{"compound": "cesium hexabromoselenate(IV)", "space_group": "Fm-3m, #225", "method": "GW (G₀W₀@PBE)", "calculated E_g [eV]": 3.14}
{"compound": "CrAgSeTe", "space_group": "R3m, #160", "system": "+3% biaxial strain in the (0001) plane", "method": "PBE", "remark": "doubtful: the gap is so narrow that the bands may be crossed or inverted", "calculated E_g [eV]": 0.13}
{"compound": "TiHfSe4", "space_group": "P-4m2, #115", "method": "r2SCAN", "calculated E_g [eV]": 0.24}
{"compound": "SnSi3Ge4", "space_group": "P-4m2, #115", "system": "+1.6% uniaxial strain along [001], other dimensions held", "method": "r2SCAN", "remark": "without LO-TO splitting", "highest Γ-point phonon frequency [cm⁻¹]": 393}
{"compound": "Co12Ca2As7", "space_group": "P-3, #147", "method": "PBE", "formation energy per atom [eV/atom]": -0.38}
{"compound": "NbSSe", "space_group": "P6_3mc, #186", "system": "on the lattice of MoSSe", "method": "LDA+SOC", "average DOS within approximately ±0.2 eV of the Fermi level [states/eV per atom]": 0.901}
{"compound": "GaYO3", "space_group": "R-3, #148", "system": "R-3 order with 43% unlike pairs", "method": "r2SCAN", "highest zone-center phonon frequency of the computed cell [cm⁻¹]": 674.7, "total energy with respect to the R32 configuration with 71% unlike-atom pairs [meV atom⁻¹]": 38.84}
{"compound": "TiSi3O8", "space_group": "C2/m, #12", "system": "+2.25% biaxial strain in the (010) plane", "method": "SevenNet-0+D3(BJ) (machine-learned potential)", "ΔE vs. the undeformed cell [meV atom⁻¹]": 11.79, "direction-averaged in-plane stress σ_ip (positive for tension) [GPa]": 9.322}
{"compound": "Pb2ScSbS6", "space_group": "Fm-3m, #225", "method": "PBE", "remark": "doubtful: it includes the strain energy of another functional's geometry", "formation energy per atom [eV/atom]": -0.36}
{"compound": "CoZrP", "space_group": "F-43m, #216", "method": "MACE-MPA-0 (machine-learned potential)", "formation energy per atom [eV/atom]": -0.85}
{"compound": "WNbC", "space_group": "P3m1, #156", "method": "r2SCAN", "average DOS within approximately ±0.2 eV of the Fermi level [states/eV per atom]": 0.344, "average Fermi velocity [10⁵ m/s]": 6.649}
{"compound": "Zn4S3Se", "space_group": "P3m1, #156", "system": "+2.4% shear strain between [0001] and [1-100]", "method": "PET-OMAD-S (machine-learned potential)", "ΔE vs. the undeformed cell [meV atom⁻¹]": 0.961, "shear component of the stress tensor [GPa]": 0.646}